NaTl2Sb in P4/mmm by DFT (r2SCAN) -> net magnetic moment 0.00 μB/atom
GeSbTe in P3m1 by r2SCAN+D4 -> net magnetic moment 0.00 μB/atom
B2 NiGa by DFT-PBE -> net magnetic moment 0.00 μB/atom
KAgPdCl6 in R3 by r2SCAN+rVV10 -> net magnetic moment 0.00 μB/atom
MnS2 in R-3m by r2SCAN+rVV10 (remark: the magnetic order is undecided) -> net magnetic moment 1.00 μB/atom
GdAlF6 in Fm-3m by DFT-PBE -> net magnetic moment 0.88 μB/atom
La2NpO6 in C2/m by DFT (r2SCAN) (remark: the magnetic order is undecided) -> net magnetic moment 0.11 μB/atom
V4InGeC2 in P-6m2 by DFT (r2SCAN) -> net magnetic moment 0.00 μB/atom
LaOs2B2C in I4/mmm by DFT-PBE -> net magnetic moment 0.00 μB/atom
LaBi2O4Cl in P4/mmm by HSE06+D3 -> net magnetic moment 0.00 μB/atom
Sr2InRuO6 in P21/c by DFT-PBE -> net magnetic moment 0.00 μB/atom
Na2CuAlAs2 in Pccm by DFT (r2SCAN) -> net magnetic moment 0.00 μB/atom
GdPt4Tl in F-43m by DFT (r2SCAN) (remark: the magnetic order is undecided) -> net magnetic moment 0.00 μB/atom
VO2(M1) in P21/c by r2SCANh -> net magnetic moment 0.00 μB/atom
Na2LaSbO in P4/mmm by DFT-PBE -> net magnetic moment 0.00 μB/atom
LiBaMn3N3 in P4/nmm by r2SCAN+rVV10 -> net magnetic moment 0.00 μB/atom